According to optB88-vdW//rev-vdW-DF2, an adlayer of MoCp on Mo(110) (1.12 nm² surface supercell) (remark: not checked against measurements; lies above a mixture of thinner and denser layers in rev-vdW-DF2) has an integral formation energy per adsorbate at 1.8 nm⁻², Mo(s)/CH4(g)/H2(g) references of 4.42 eV.
According to optB88-vdW//rev-vdW-DF2, the CH3C adsorbate layer on the mixed Si–Ti termination of C54 TiSi2(131) (axis convention a < b < c) (1.11 nm² surface supercell) (remark: not checked against measurements) has a ΔE_f per adsorbate at 0.9 nm^-2 vs. CH4(g) and H2(g), mean of 1.30 eV, a ΔE_f per adsorbate at 1.8 nm^-2 vs. CH4(g) and H2(g), mean of 1.26 eV, a ΔE_f per adsorbate at 2.7 nm^-2 vs. CH4(g) and H2(g), mean of 1.33 eV, a ΔE_f per adsorbate at 3.6 nm^-2 vs. CH4(g) and H2(g), mean of 1.35 eV, a ΔE_f per adsorbate at 5.4 nm^-2 vs. CH4(g) and H2(g), mean of 1.43 eV and a ΔE_f per adsorbate at 7.2 nm^-2 vs. CH4(g) and H2(g), mean of 1.56 eV.
At the optB88-vdW//rev-vdW-DF2 level, an adlayer of CH3O on Ru(10-11) (0.93 nm² cell) shows a coverage-dependent average formation energy per adsorbate, θ = 9.7 nm⁻², relative to CH4, H2O and H2 in the gas phase of 0.50 eV and a coverage-dependent average formation energy per adsorbate, θ = 10.8 nm⁻², relative to CH4, H2O and H2 in the gas phase of 0.78 eV.
According to optB88-vdW//rev-vdW-DF2, Al/Co-terminated CoAl(110) bearing a Me-amd adlayer (1.6 nm² cell, Me-amd: N,N'-dimethylacetamidinate) (remark: not checked against measurements; at best metastable in rev-vdW-DF2; a forced packing, past saturation; the program warned about an electronic state) has a coverage-dependent average formation energy per adsorbate, θ = 5.0 nm⁻², relative to CH4, NH3 and H2 in the gas phase of 4.50 eV.
At the optB88-vdW//rev-vdW-DF2 level, an adlayer of OH on Ni/Si-terminated NiSi(111) (1.16 nm² cell) (remark: not checked against measurements; the surface itself rearranges; lies above a mixture of thinner and denser layers in rev-vdW-DF2; may be far too high, as forms that rebuild the surface were set aside) shows a ΔE_f per adsorbate at 13.0 nm^-2 vs. H2O(g) and H2(g), mean of -0.90 eV.
At the optB88-vdW//rev-vdW-DF2 level, the OH adlayer on the Mo/Si-terminated (110) surface of tetragonal MoSi2 (1.25 nm² surface supercell) (remark: not checked against measurements; at best metastable in rev-vdW-DF2; lies above a mixture of thinner and denser layers in rev-vdW-DF2) shows a ΔE_f per adsorbate at 12.0 nm^-2 vs. H2O(g) and H2(g), mean of -0.73 eV.
At the RPBE//rev-vdW-DF2 level, SiCl on Rh(211) (1.07 nm² surface supercell) (remark: the surface itself rearranges; a forced packing, past saturation) shows a coverage-dependent average formation energy per adsorbate, θ = 12.2 nm⁻², relative to SiH4, HCl and H2 in the gas phase of -1.37 eV.
At the optB88-vdW//rev-vdW-DF2 level, the N(CH3)2 adlayer on the Si-terminated TaSi2(10-12) surface (1.53 nm² surface supercell) (remark: not checked against measurements; the surface itself rearranges; a forced packing, past saturation) shows a coverage-dependent average formation energy per adsorbate, θ = 6.5 nm⁻², relative to CH4, NH3 and H2 in the gas phase of 1.76 eV.
According to r²SCAN+rVV10//rev-vdW-DF2, an adlayer of atomic Si on Cu(111) (0.9 nm² cell) (remark: at best metastable in rev-vdW-DF2) has a ΔE_f per adsorbate at 15.5 nm^-2 vs. SiH4(g) and H2(g), mean of -0.26 eV, a ΔE_f per adsorbate at 16.6 nm^-2 vs. SiH4(g) and H2(g), mean of -0.17 eV and a ΔE_f per adsorbate at 17.7 nm^-2 vs. SiH4(g) and H2(g), mean of -0.08 eV.
At the optB88-vdW//rev-vdW-DF2 level, an overlayer of CN species on the ZrSi2(021) slab terminated by Si atoms (bulk axes c < a < b) (0.92 nm² surface supercell) (remark: not checked against measurements; the surface itself rearranges; lies above a mixture of thinner and denser layers in rev-vdW-DF2) shows a coverage-dependent average formation energy per adsorbate, θ = 7.6 nm⁻², relative to CH4, NH3 and H2 in the gas phase of 2.23 eV and a coverage-dependent average formation energy per adsorbate, θ = 9.8 nm⁻², relative to CH4, NH3 and H2 in the gas phase of 2.30 eV.
At the RPBE//rev-vdW-DF2 level, CN on Ir(211) (1.09 nm² surface supercell) (remark: the surface itself rearranges) shows a coverage-dependent average formation energy per adsorbate, θ = 14.6 nm⁻², relative to CH4, NH3 and H2 in the gas phase of 3.66 eV.
According to optB88-vdW//rev-vdW-DF2, the (110) facet of RhAl, Al/Rh-terminated, with adsorbed CH3O (1.01 nm² surface supercell) (remark: not checked against measurements) has a coverage-dependent average formation energy per adsorbate, θ = 1.0 nm⁻², relative to CH4, H2O and H2 in the gas phase of 0.14 eV, a coverage-dependent average formation energy per adsorbate, θ = 2.0 nm⁻², relative to CH4, H2O and H2 in the gas phase of 0.11 eV, a coverage-dependent average formation energy per adsorbate, θ = 4.0 nm⁻², relative to CH4, H2O and H2 in the gas phase of 0.11 eV, a coverage-dependent average formation energy per adsorbate, θ = 5.9 nm⁻², relative to CH4, H2O and H2 in the gas phase of 0.16 eV and a coverage-dependent average formation energy per adsorbate, θ = 6.9 nm⁻², relative to CH4, H2O and H2 in the gas phase of 0.18 eV.
At the rev-vdW-DF2 level, an adlayer of TiCp on Al-terminated γ-TiAl(110) (1.83 nm² surface supercell) (remark: not checked against measurements) shows an integral formation energy per adsorbate at 2.7 nm⁻², Ti(s)/CH4(g)/H2(g) references of 3.84 eV.
At the r²SCAN+rVV10//rev-vdW-DF2 level, an adlayer of CH3C on Co/Si-terminated CoSi2(110) (1.21 nm² cell) (remark: not checked against measurements; may be too high, as it was run without spin) shows a ΔE_f per adsorbate at 0.8 nm^-2 vs. CH4(g) and H2(g), mean of 1.64 eV, a ΔE_f per adsorbate at 3.3 nm^-2 vs. CH4(g) and H2(g), mean of 1.90 eV, a ΔE_f per adsorbate at 4.9 nm^-2 vs. CH4(g) and H2(g), mean of 1.98 eV and a ΔE_f per adsorbate at 6.6 nm^-2 vs. CH4(g) and H2(g), mean of 2.02 eV.
According to optB88-vdW//rev-vdW-DF2, an adlayer of Al(CH3) on Al-terminated θ-CuAl2(001) (1.46 nm² cell) (remark: not checked against measurements; the surface itself rearranges) has an integral formation energy per adsorbate at 5.5 nm⁻², Al(s)/CH4(g)/H2(g) references of -0.16 eV, an integral formation energy per adsorbate at 6.8 nm⁻², Al(s)/CH4(g)/H2(g) references of -0.04 eV, an integral formation energy per adsorbate at 8.2 nm⁻², Al(s)/CH4(g)/H2(g) references of 0.10 eV and an integral formation energy per adsorbate at 8.9 nm⁻², Al(s)/CH4(g)/H2(g) references of 0.21 eV.